## ligand-exchange pathway from WH$_{3}$(O)F + BH$_{3}$ to WH$_{4}$(O) + BH$_{2}$F in the gas phase
collision-limit rate theory on ωB97M-V//ωB97X-D3(BJ) results
remark: not checked against measurements; no saddle was found, and the real rate may be far lower
log10 of an upper bound on the rate constant in cm³ molecule⁻¹ s⁻¹ (100 °C, high-pressure limit): -15.0
log10 of an upper bound on the rate constant in cm³ molecule⁻¹ s⁻¹ (200 °C, high-pressure limit): -13.6
log10 of an upper bound on the rate constant in cm³ molecule⁻¹ s⁻¹ (300 °C, high-pressure limit): -12.7
log10 of an upper bound on the rate constant in cm³ molecule⁻¹ s⁻¹ (400 °C, high-pressure limit): -12.0

## reaction Pt(acac)2(g) + 2 Al(CH3)3(g) → Pt(s) + 2 Al(acac)(CH3)2(g) + 1/2 C2H4(g) + CH4(g), acac: acetylacetonate
CCSD(T) with measured sublimation enthalpies results
reaction enthalpy at 298 K: -6.14 eV

## P-doped In$_{2}$O$_{3}$ (Ia-3, 6.25% of In sites substituted, 1.9×10²¹ cm⁻³), periodic neutral impurity centers of point group 2, first coordination shell of 6 O, pristine r2SCAN lattice vectors, non-SOC calculation
r2SCAN meta-GGA results
remark: the same calculation in HSE06 missed its lab check; the host is distorted throughout the cell; the Fermi level is uncertain
Fermi level above the valence band edge: 3.797 eV
rise of the absorption edge: 2.175 eV

## sulfur diffusion along the Σ11 (113)[1$\bar{1}$0] symmetric tilt grain boundary in face-centered cubic iridium
r2SCAN meta-GGA results
remark: this method missed its lab check
segregation energy from its most stable site in bulk Ir (negative if bound): -0.90 eV

## 2H-MoSe$_{2}$ [P6$_{3}$/mmc], platinum substitutional on molybdenum, using elemental reference phases for the atomic chemical potentials
rev-vdW-DF2 with HSE06 band edges results
remark: not checked against measurements
formation energy with Fermi level in mid gap: 3.79 eV
most stable charge with Fermi level in mid gap: 0.00 e

## theta-Al$_{2}$O$_{3}$, hafnium substitutional on aluminum paired with a magnesium substitutional on aluminum, charge +1, spin 1/2, on the Al site with 6 O at a mean 1.93 Å and the Al site with 6 O at a mean 1.93 Å, about C1 symmetry, nucleus: O with 2 Al at 1.73 Å and 1 Mg at 1.97 Å, 2.9 Å from the atom with the most spin
PBEsol on HSE06 geometries results
remark: HSE06, which gave the structure, may spread the hole too far
isotropic ¹⁷O hyperfine coupling a: -2.56 MHz
axial ¹⁷O hyperfine coupling b (A∥ = a + 2b): -8.02 MHz
quadrupole coupling eQVzz/h of ¹⁷O: 2.40 MHz
net spin on the atom (in its Voronoi cell): 0.051 electrons

## single O atom inserted into amorphous Ru$_{46}$W$_{28}$N$_{26}$, single cell, highest saddle of the easiest percolating path, neighbours W 1.95, Ru 1.98, Ru 2.00 Å, no ZPE
RPBE on rescaled r2SCAN geometries results
remark: not checked against measurements; for H in metallic glasses such barriers are mostly above the measured ones; a learned potential made the glass
activation energy of permeation (per atom, from triplet O2 gas): 0.27 eV

## diamond-cubic Ge [Fd-3m], S on Ge's site next to a vacancy of Ge, at the measured lattice, charge +1, spin 1/2, about Cs symmetry, nucleus: Ge with 4 Ge at 2.45 to 2.46 Å, 4.16 Å from the atom with the most spin
HSE06 hybrid DFT results
remark: probably depends on the cell's size; sensitive to the k-mesh; rough, as it's sensitive to the k-mesh; the isotropic part lacks core polarization
principal ⁷³Ge hyperfine value (smallest in size): -3.82 MHz
principal ⁷³Ge hyperfine value (middle in size): -3.94 MHz
principal ⁷³Ge hyperfine value (largest in size): -10.4 MHz

## aqueous cleavage of the Si-N bond of Si(OPO(OH)2)(OH)2-NHSiH3 (a cluster model of nitride in phosphoric acid) by OH⁻ with N(CH3)4⁺, 3 additional explicit water molecules, 1 M preassociated etchant, associative pathway
r2SCAN-D4/SMD//B3LYP-D4 results
remark: this method missed its lab check
Gibbs energy of the reactant complex relative to the separated reactants (25 °C): -99.5 kJ/mol
Gibbs energy of the first transition state relative to the separated reactants (Si-O forms and H transfer, 25 °C): -39.6 kJ/mol
Gibbs energy of the intermediate relative to the separated reactants (adduct, 25 °C): -103.1 kJ/mol
Gibbs energy of the second transition state relative to the separated reactants (Si-N breaks, 25 °C): -94.2 kJ/mol
Gibbs energy of the product complex relative to the separated reactants (25 °C): -138.6 kJ/mol

## H transfer from adsorbed N$_{2}$H$_{4}$ to the surface, leaving adsorbed NH$_{2}$NH, on Rh(211) already bearing 1.7 MeCp ligands per square nanometer, surface cell area 1.78 nm²
rev-vdW-DF2 results
remark: this method missed its lab check on clean surfaces' barriers; the layer has a lower arrangement that the search missed; any barrier to entering the layer is left out
energy of the transition state relative to the gas-phase reactant: -0.85 eV

## gas-phase dissociative ionization e⁻ + IrCp(CO)(thf) → Ir(CO)(thf)⁺ + Cp + 2 e⁻, thf: tetrahydrofuran
ωB97M-V//ωB97X-D3(BJ) results
remark: not checked against measurements
thermochemical threshold energy at 0 K: 9.98 eV

## low-cristobalite SiO$_{2}$(101) (single-silanol coverage: 4.9 nm⁻²), band of the antisymmetric N-C stretch of CH3 bonded to N (mixed with the rock of CH3 bonded to N; 2 modes per cell) at the reacting site after the step O-SiMe3* + Sn(NMe2)4 → O-Sn(NMe2)3* + SiMe3(NMe2) (earlier: SiMe3(NMe2) binds at O-H and loses NMe2 as HNMe2), cell area 1.6 nm²
DFT (PBEsol) results
remark: not checked against measurements; the product may have lower forms; rough, from few k-points
infrared intensity (per cell, summed over both in-plane directions): 68 km/mol

## wurtzite AlN, calcium substitutional on aluminum paired with the nitrogen vacancy, charge +1, spin 1/2, about Cs symmetry, nucleus: Al with 3 N at 1.82 to 1.85 Å, with the most spin, mean of 2 alike
PBEsol on HSE06 geometries results
remark: the isotropic part lacks core polarization
isotropic ²⁷Al hyperfine coupling a: 96.4 MHz
axial ²⁷Al hyperfine coupling b (A∥ = a + 2b): 15.8 MHz

## a shorted capacitor of tetragonal (P4mm) PbTiO3 (001) on SrO-ended SrRuO3(001) and under Ag(001), 17 cation planes thick, ending in TiO2, cubic perovskite SrRuO3 and fcc Ag strained to fit the film, abrupt single-domain model, polarized away from the top interface, planes counted from the interface that the polarization points away from
r2SCAN+rVV10 results
remark: not checked against measurements; the top electrode is strained by up to 5.0%
out-of-plane polar cation-anion offset in cation plane 7: 0.25 Å
out-of-plane polar cation-anion offset in cation plane 8: 0.31 Å
out-of-plane polar cation-anion offset in cation plane 9: 0.25 Å
out-of-plane polar cation-anion offset in cation plane 10: 0.31 Å
out-of-plane polar cation-anion offset in cation plane 11: 0.25 Å
out-of-plane polar cation-anion offset in cation plane 12: 0.31 Å

## interstitial O atom in the vicinity of the a-SiO$_{2}$/a-InGaZnO$_{4}$ interface, z = 1.8 Å into a-SiO$_{2}$ (z = 0 at interface 1), nearest bonded atoms 2 Si at q = +2 and 2 Si at q = -2
TASK results
remark: one site in one model; the same calculation in HSE06 missed its lab check
effective correlation energy U (charge -1): 0.07 eV

## Si–Si bond cleavage in the SiGe cluster model SiF$_{3}$-Si(GeH$_{3}$)$_{3}$ by OH⁻ in aqueous solution, associative attack at 1 molar etchant, with 3 more water molecules included explicitly
r2SCAN-D4/SMD//B3LYP-D4 results
remark: this method missed its lab check; the change with temperature is unreliable
log10 of the Eyring rate per bond in s⁻¹ (80 °C, 1 mol/L of etchant): 5.0

## reaction 5 MoH2Cp2(g) + 3 SiH3N(CH3)2(g) → Mo5Si3(s) + 10 CpH(g) + 3 CH3NCH2(g) + 6 H2(g)
optB88-vdW//rev-vdW-DF2 results
remark: this method missed its lab check, putting depositions too far uphill
electronic reaction energy: 2.25 eV
reaction free energy with each gas at 1 bar (200 °C): -5.82 eV
reaction free energy with each gas at 1 bar (300 °C): -7.43 eV
reaction free energy with each gas at 1 bar (400 °C): -9.02 eV

## C dangling bond (backed by three C) with added H near the interface of SiO2 on diamond(111), 0.9 Å into the diamond from interface 1
r2SCAN meta-GGA results
remark: one site in one model; a lower structure may be missing; not checked against measurements
binding energy (positive if bound) relative to interstitial H 3.0 Å into the diamond (Fermi level at the VBM of diamond): 6.02 eV
binding energy (positive if bound) relative to interstitial H 3.0 Å into the diamond (Fermi level at mid-gap of diamond): 6.97 eV
binding energy (positive if bound) relative to interstitial H 3.0 Å into the diamond (Fermi level at the CBM of diamond): 4.28 eV

## α-quartz GeO$_{2}$, aluminum substitutional on germanium paired with a fluorine substitutional on oxygen, charge +1, spin 1/2, about C1 symmetry, nucleus: O with 1 Al at 1.68 Å and 1 Ge at 1.73 Å, 2.77 Å from the atom with the most spin
HSE06 hybrid DFT results
remark: HSE06, which gave the structure, may spread the hole too far
isotropic ¹⁷O hyperfine coupling a: -3.33 MHz
axial ¹⁷O hyperfine coupling b (A∥ = a + 2b): -10.7 MHz
quadrupole coupling eQVzz/h of ¹⁷O: -5.57 MHz
field-gradient asymmetry η: 0.37
net spin on the atom (in its Voronoi cell): 0.062 electrons
net s spin on the atom (in its PAW sphere): 0.001 electrons

## In-Zn-O in the amorphous phase (In:Zn at. ratio 5:1), O atom (bonded to 4 In; 3.06 Å from the defect) at an O vacancy holding two H (charge 0; as two H on metals; the missing O was bonded to 3 In; nearest metals In at 1.8 Å, In at 2.2 Å, In at 2.3 Å, In at 3.1 Å and In at 3.3 Å)
HSE06 on r2SCAN geometries results
remark: such values missed their lab check; a learned potential made the glass; includes a lasting rearrangement of the glass
quadrupole coupling C_Q of ¹⁷O: -2.77 MHz

## Ni/Si-terminated NiSi(010) with one Si atom 1.6 Å below the surface replaced by Mo, b < a < c setting
RPBE on rescaled rev-vdW-DF2 geometries results
remark: the same calculation in rev-vdW-DF2 missed its lab check on pure metals; a host atom moved far off its site; metastable, as a structure with a displaced host atom lies lower
substitution energy (Mo taken from solid Mo, Si returned to solid Si): 1.54 eV
segregation energy (from the like site 5.0 Å deep, negative if this site is favored): -1.27 eV

## protolytic cleavage of a ligand from IrCl(CO)$_{3}$ by CH$_{3}$CH(CH$_{3}$)OH yielding Ir(CH$_{3}$CH(CH$_{3}$)O)(CO)$_{3}$ and HCl in the gas phase
r2SCAN-D4//ωB97X-D3(BJ) results
remark: the same calculation in ωB97M-V missed its lab check on transition metals' reaction enthalpies
reaction enthalpy at 298 K: 76.3 kJ/mol

## decomposition of adsorbed CH$_{2}$CNCCH to adsorbed CHCN and adsorbed CH$_{2}$C on Co/Si-terminated CoSi$_{2}$(110)
harmonic transition-state theory on r2SCAN+rVV10//rev-vdW-DF2 results
remark: the same calculation in rev-vdW-DF2 missed its lab check on barriers; the barrier may be far too high, as the path may not begin at the reactant's lowest pose
log10 of the forward rate constant in s⁻¹ (200 °C): -2.7
log10 of the forward rate constant in s⁻¹ (300 °C): 0.3
log10 of the forward rate constant in s⁻¹ (400 °C): 2.3
log10 of the backward rate constant in s⁻¹ (300 °C, per site at unit coverages): 1.8
log10 of the reaction probability per collision from the gas (300 °C): 0.0

## the reaction NiCl2* → NiCl* + Cl* on Al/Ni-terminated NiAl(110) precovered with 3.2 CH3CH(CH2)CH3 per nm², 0.94 nm² cell
harmonic transition-state theory on optB88-vdW//rev-vdW-DF2 results
remark: the same calculation in rev-vdW-DF2 missed its lab check on clean surfaces' barriers
log10 of the backward rate constant in s⁻¹ (300 °C, per site at unit coverages): 5.9

## amorphous In-Ga-Zn oxide (In:Ga:Zn = 2:1:3), O atom (bonded to 3 Zn; to 4 Zn without the defect; 1.66 Å from the defect) at interstitial H (charge -1; as a hydroxyl; nearest metals Zn at 2.3 Å, Zn at 2.3 Å, Zn at 2.5 Å, Zn at 2.6 Å and Zn at 2.8 Å)
r2SCAN meta-GGA results
remark: not checked against measurements; a learned potential made the glass; metals trap two of the electrons, and in HSE06 such forms are almost never as stable as charge +1; includes a lasting rearrangement of the glass; without the cell's charged background, about 0.2 eV higher per unit of positive charge; with the core hole its sign may differ
initial-state O 1s binding-energy shift (relative to its element's mean in the defect-free film): -0.49 eV
initial-state O 1s binding-energy shift (relative to the same atom without the defect): -0.53 eV

## dissociation of adsorbed SiBr$_{2}$N(CH$_{3}$)$_{2}$ to adsorbed N(CH$_{3}$)$_{2}$ and SiBr$_{2}$ on Sc/Si-terminated ScSi(010) (c < a < b setting)
optB88-vdW//rev-vdW-DF2 results
remark: the same calculation in rev-vdW-DF2 missed its lab check; only an estimate, as no saddle converged; further bonds break past the saddle
activation barrier from the adsorbed reactant: 0.61 eV

## monoclinic Ga$_{2}$O$_{3}$, tin substitutional on gallium paired with a hydrogen interstitial defect, Ga site (6 × O, 1.94–2.07 Å), q = 0
r2SCAN meta-GGA results
remark: such values missed their lab check, which had only other elements
initial-state Ga 2p binding-energy shift from the perfect crystal (mean over 2 atoms 2.2 Å from the defect's centre): -0.37 eV
initial-state Ga 2p binding-energy shift from the perfect crystal (mean over 2 atoms 3.9 Å from the defect's centre): -0.04 eV
initial-state Ga 2p binding-energy shift from the perfect crystal (one atom 4.2 Å from the defect's centre): -0.26 eV

## Si dangling bond backed by two Si and one Ge near the interface of the HfO$_{2}$/SiO$_{2}$ stack on Si$_{0.75}$Ge$_{0.25}$(001) strained to Si, 0.4 Å into the Si0.75Ge0.25 from interface 1, the upper (001) face of Si0.75Ge0.25 against SiO2, total charge 0, reaction: Si-H + H2O → Si-OH + H2
r2SCAN + transition-state theory with a kT/h prefactor results
remark: one path at one site in one model; more than one step, with one saddle converged; the products have a lower arrangement; not checked against measurements
log10 of the zero-point-corrected reverse rate per second (at 125 °C): -5.2
log10 of the zero-point-corrected reverse rate per second (at 400 °C): 2.4

## reactant-side complex (gas-phase protolysis, Sn(CH$_{3}$)(OH)$_{3}$ + H$_{2}$O → Sn(OH)$_{4}$ + CH$_{4}$), in the singlet electronic state
PBE0-D3(BJ)//ωB97X-D3(BJ) results
remark: not checked against measurements
enthalpy at 298 K relative to the separated reactants: -37.6 kJ/mol

## monoclinic YAl$_{3}$N$_{4}$ [Cm], gold substitutional on yttrium, ordered phase of the alloy, optimal growth conditions for incorporation, chemical potentials of -0.05 eV (Au) and -2.89 eV (Y) relative to their elemental references
r2SCAN with HSE06 band edges results
remark: the host itself is unstable; the chemical potentials are unsure; not checked against measurements
formation energy with Fermi level at valence band top (charge +2): 1.39 eV
formation energy with Fermi level at valence band top (charge +1): 2.36 eV
formation energy with Fermi level at valence band top (charge 0): 3.48 eV
formation energy with Fermi level at valence band top (charge -1): 5.23 eV
formation energy with Fermi level at valence band top (charge -2): 7.76 eV
formation energy with Fermi level in mid gap: 3.37 eV

## amorphous InGaZnO4 (cooled at 3 K/ps), In atom (bonded to 5 O; 3.64 Å from the defect) at interstitial H (charge +1; as a hydroxyl; nearest metals Zn at 2.3 Å, Zn at 2.4 Å, Zn at 2.5 Å, Ga at 2.6 Å and In at 2.9 Å)
r2SCAN meta-GGA results
remark: such values missed their lab check, which had only other elements; a learned potential made the glass; includes a lasting rearrangement of the glass
quadrupole coupling C_Q of ¹¹⁵In: -251 MHz
field-gradient asymmetry η: 0.34

## GaAl3P4 [P-43m], Na on Ga's site, an ordered alloy
DD-RSH-CAM results
distance from the Na atom to its nearest neighbour, P (charge +1): 2.69 Å
displacement of the Na atom from the lattice site (charge +1): 0.11 Å
distance from the Na atom to its nearest neighbour, P (charge 0): 2.61 Å
displacement of the Na atom from the lattice site (charge 0): 0.22 Å
distance from the Na atom to its nearest neighbour, P (charge -1): 2.60 Å
displacement of the Na atom from the lattice site (charge -1): 0.21 Å